Simulation summary

Formula, Space group, Case, Method, Remark, Result
Os₄SiGe₃, "R3, rhombohedral", -, SevenNet-0 (machine-learned potential), -, V/N 15 Å3/atom
Nb₂CuSi₂, "Immm, orthorhombic", -, r2SCAN+SOC, -, heat of formation -0.6 eV/atom
TaNi₆Zn, "P4/mmm, tetragonal", "point defect Nb_Ta, on 1 of 4 sublattice sites", r2SCAN, -, average DOS within approximately ±0.4 eV of the Fermi level 0.745 states/eV per atom
La₂Ir₃RhGe₄, "P4̄m2, tetragonal", "point defect Hᵢ[0], 30-atom host supercell", r2SCAN, -, maximum host-atom displacement 0.064 Å
SnHg₃S₄, "I4̄2m, tetragonal", -, optB88-vdW, doubtful: it includes the strain energy of another functional's geometry, heat of formation -0.4 eV/atom
Ca₃ZnIn₄N₄, "I4mm, tetragonal", -, PET-OMAD-S (machine-learned potential), -, heat of formation -0.3 eV/atom
Ga5As3Sb2, I-4m2, "(100) surface, 4.1 Å film", SevenNet-l3i5 (machine-learned potential), -, surface energy γ 0.4 J/m²
Sn₅HgSe₆, "C2/m, monoclinic", -, PBEsol, without LO-TO splitting, maximum zone-center phonon frequency (no LO-TO splitting) 140 cm-1
Ca₇CuPt₂O₁₂, "C2, monoclinic", "point defect Cl_O (site 3 of 6), on 1 of 24 sublattice sites", r2SCAN+D3(BJ), -, net spin magnetic moment per cell 1 Bohr magnetons; maximum local spin moment 0.624 Bohr magnetons
BiInSe3, Pnma, "(010) surface, 8.2 Å film", PET-MAD-S 1.6 (machine-learned potential), -, surface energy γ 0.3 J/m²
Hf₃S₂SeTe₃, "Cm, monoclinic", -, rVV10, -, V/N 28 Å3/atom
CrMo₂CN₂, "P6̄m2, hexagonal", "point defect Se_N, on 1 of 8 sublattice sites", PBEsol, doubtful, substitutional energy 3.3 eV